At the r²SCAN+rVV10 level, C12H24N2S2 (P-1) (at 3 GPa) shows an average electron effective mass of 3.05 m0.

According to r²SCAN, Sc$_{4}$YN$_{5}$ (R$\bar{3}$m) has an average electron effective mass of 0.23 m0.

According to r²SCAN+D3(BJ)-ATM, Ge$_{2}$H$_{4}$O$_{2}$SSe (Pc) has an average electron effective mass of 0.69 m0.

According to SOGGA, LiSnCl3 (Pm) has an average electron effective mass of 0.70 m0.

At the HSE06 level, CdLaPO (R$\bar{3}$m) shows an average electron effective mass of 0.48 m0.

According to MS0, CaBa$_{2}$As$_{2}$ (Ibam) has an average electron effective mass of 0.36 m0.

According to HSE06, PbNiCl$_{6}$ (R$\bar{3}$) has an average electron effective mass of 0.73 m0.

At the HSEsol level, KHg$_2$PSe$_4$ (I222) shows an average electron effective mass of 0.15 m0.

At the GGA-PBEsol level, Mg$_{7}$Se$_{5}$Te$_{2}$ (R3m) (-1% uniaxial deformation along [11$\bar{2}$0]) shows an average electron effective mass of 0.18 m0.

According to r²SCAN, calcium oxide (ε$_{biax}$ = -2.4% in the (110) plane) has an average electron effective mass of 0.55 m0. Measurements on unstrained CaO (phase not stated) find an electron mass of 0.5 m_e (700 K, Hall mobility).

According to GGA-PBEsol, sodium pyrosilicate (P2/c) has an average electron effective mass of 0.46 m0.

According to GGA-PBEsol, MoMgCa$_{2}$O$_{6}$ (C2/m) has an average electron effective mass of 1.31 m0.

According to PBEsol+D3, LaFCl$_{2}$ (R3m) (+1.5% uniaxial deformation along [1$\bar{1}$00]) (remark: doubtful: it relaxed to a cell whose proportions differ from the given one's by over 8%) has an average electron effective mass of 8.00 m0.

According to r²SCAN+rVV10, magnesium titanate (P4mm) (remark: doubtful) has an average electron effective mass of 1.01 m0.

At the MGGAC level, Rb$_{2}$GeClBr$_{5}$ (I4mm) (+2.4% (001) biaxial strain, out-of-plane dimension fixed) shows an average electron effective mass of 0.58 m0.

At the HSE06+D3 level, C$_{22}$H$_{24}$S$_{2}$ (P$\bar{1}$) (under an applied pressure of 2 GPa) shows an average electron effective mass of 4.26 m0.

At the r²SCAN level, SnTi$_{2}$Cd$_{2}$O$_{8}$ (C2/m) shows an average electron effective mass of 0.64 m0.

At the HSEsol level, WS2 (P-6m2) (at 4.5 GPa) shows an average electron effective mass of 0.50 m0.

At the optB88-vdW level, C$_{8}$H$_{7}$BrO$_{2}$Ru (P$\bar{1}$) (remark: doubtful) shows an average electron effective mass of 2.56 m0.

According to r²SCAN+rVV10, FeY$_{2}$BiO$_{6}$ (R3) (remark: not the ground state; doubtful) has an average electron effective mass of 3.57 m0.

At the GLLB-SC level, cassiterite (tin dioxide) (ε$_{biax}$ = -2.25% in the (100) plane) shows an average electron effective mass of 0.27 m0. In experiments on unstrained SnO2 (rutile, P42/mnm), the electron mass is 0.24 m_e.

At the LDA level, Zn$_{3}$Pb$_{2}$STe$_{4}$ (R3m) (remark: doubtful: the gap is so narrow that the bands may be inverted) shows an average electron effective mass of 0.27 m0.

According to HSE06+D3, COTe (R3m) has an average electron effective mass of 1.14 m0.

At the TASK level, AuFr$_{4}$Br$_{3}$ (Cmmm) shows an average electron effective mass of 0.69 m0.